Calculated properties

wurtzite Al0.67Sc0.33N in which Be replaces 6.25% of the cations and 2.08% of the N sites are left vacant for charge compensation, relaxed lattice parameters and positions (zero stress), one Al29Sc16Be3N47 SQS, no configurational averaging
functional: r²SCAN+rVV10
average Z*_Born(N) for directions perpendicular to c: -2.75 e
average Born effective charge of N along the c axis: -2.92 e

Zn-Si co-doped wurtzite AlN with 16.7% Zn and 16.7% Si on the cation sites, (0001) film, +2% biaxial strain, one Al32Zn8Si8N48 SQS
functional: r²SCAN+rVV10
average Z*_Born(N) for directions perpendicular to c: -2.56 e
average Born effective charge of N along the c axis: -2.70 e

wurtzite AlN with Sr on 8.33% of the cation sites and Zr on 8.33% of the cation sites, stress-free, one quasi-random Al40Sr4Zr4N48 cell
functional: r²SCAN+rVV10
average Z*_Born(N) for directions perpendicular to c: -2.67 e
average Born effective charge of N along the c axis: -2.83 e

wurtzite Al0.75Sc0.25N with La on 8.33% of the cation sites, (0001) film at +1% biaxial strain, one quasi-random Al32Sc12La4N48 cell
functional: r²SCAN+rVV10
average Z*_Born(N) for directions perpendicular to c: -2.84 e
average Born effective charge of N along the c axis: -3.00 e